First-principles data

r2SCAN meta-GGA predicts that tetragonal WPd5Ag2 (I4/mmm) has a states at the Fermi level per eV per atom of its element (W 5d) of 2.23, a states at the Fermi level per eV per atom of its element (Pd 4d) of 0.40 and a states at the Fermi level per eV per atom of its element (Ag 4d) of 0.11.
r2SCAN meta-GGA gives hexagonal ScIrSi (P-62m) a unscreened plasma energy of free electrons of 4.37 eV, a least unscreened plasma energy over polarisations of 1.97 eV, a lowest plasmon of 19.10 eV, a sunlight absorbed by an opaque piece of 46 %, a daylight through a 10 nm film of 35 % and a width of hyperbolic range of 0.22 eV.
r2SCAN+rVV10 shifted to the HSE06 gap gives triclinic C16H12FNO5S (P-1) an onset of direct absorption at 1 per μm of 4.48 eV, a calculated onset above band gap of 0.04 eV, an onset of direct absorption at 10 per μm of 4.99 eV, a direct absorption at 589 nm of 0.00 per μm and an efficiency of an ideal solar cell 0.5 μm thick by direct absorption of 0.0 %.
r2SCAN meta-GGA predicts that Ni3Rh (C2/m) has a nearest neighbours (Ni–Ni) of 2.49 Å and a nearest neighbours (Ni–Rh) of 2.53 Å.
r2SCAN meta-GGA gives monoclinic MgHf5N6 (C2/m) an interband ε2 (0.5 eV) of 2.9, an interband ε2 (0.75 eV) of 22, an interband ε2 (1 eV) of 36, an interband ε2 (1.25 eV) of 33, an interband ε2 (1.5 eV) of 13 and an interband ε2 (2 eV) of 3.7.
r2SCAN+rVV10 gives K2PoBr6 (P21/c) an electrons per atom (filled shells, K 3p) of 6.0, a band centre from the valence band top (filled shells, K 3p) of -11.96 eV, an electrons per atom (filled shells, Po 6p) of 2.7, an electrons per atom (filled shells, Br 4p) of 5.5 and a band centre from the valence band top (filled shells, Br 4p) of -1.20 eV.
r2SCAN meta-GGA predicts that orthorhombic Rh6Zn5Ge (Cmmm) has a states at the Fermi level of 0.33 per eV per atom.
r2SCAN+rVV10 predicts that monoclinic Rb3Sc2CrTe6 (C2/m) has an electron mass (at 17° from a) of 1.8 m_e, an electron mass (along b) of 2.2 m_e and an electron mass (at 17° from the normal to the ab plane) of 8.2 m_e.